We ran TASK on P2S5 (phosphorus pentasulfide) in P31m and found that its calculated min. direct gap minus Eg (TASK mGGA) is 0.26 eV. When wollastonite-type calcium metagermanate is calculated with TASK, the calculated min. direct gap minus Eg (TASK mGGA) is 0.12 eV. When pyrochlore calcium pyroantimonate is calculated with TASK, the calculated min. direct gap minus Eg (TASK mGGA) is 0.00 eV. We ran TASK on Tb2MgS4 in Cmc21 (remark: 4f levels left out) and found that its calculated min. direct gap minus Eg (TASK mGGA) is 0.43 eV. When beta-vanadyl phosphate in Pnma is calculated with TASK, the calculated min. direct gap minus Eg (TASK mGGA) is 0.07 eV. When PS3 in C2 is calculated with TASK, the calculated min. direct gap minus Eg (TASK mGGA) is 0.02 eV. We ran TASK on Ca2SnS4 in Fd-3m and found that its calculated min. direct gap minus Eg (TASK mGGA) is 0.00 eV. We ran TASK on CuP3Se2S6 in P21212 and found that its calculated min. direct gap minus Eg (TASK mGGA) is 0.07 eV. When Ca2Ti5O12 in P-1 is calculated with TASK, the calculated min. direct gap minus Eg (TASK mGGA) is 0.15 eV. We ran TASK on BPS4 (boron thiophosphate) in I-4 and found that its calculated min. direct gap minus Eg (TASK mGGA) is 0.10 eV.